Simulation summary

one extra H2O molecule (intact or dissociated into two OH groups) in a-InGaZnO4 (cooling rate 3 K/ps) (Fermi level at the conduction band minimum, against water vapour) was studied in hybrid DFT (HSE06) (remark: a learned potential made the glass; not checked against measurements, and a related check on crystals missed; without dispersion), where its standard deviation over sites beside voids of the formation energy (charge 0, as two hydroxyls) equals 0.29 eV and its standard deviation over sites beside voids of the formation energy (charge 0, as a whole molecule) equals 0.19 eV. Within hybrid DFT (HSE06), an interstitial O2 molecule in amorphous In-Zn oxide (In:Zn = 5:1) (Fermi level at the conduction band minimum, against O2 gas) (remark: a learned potential made the glass; not checked against measurements, and a related check on crystals missed; without dispersion) is found to have a standard deviation over sites beside voids of the formation energy (charge 0) of 0.27 eV, a standard deviation over sites beside voids of the formation energy (charge -1) of 0.37 eV and a standard deviation over sites beside voids of the formation energy (charge -2) of 0.39 eV.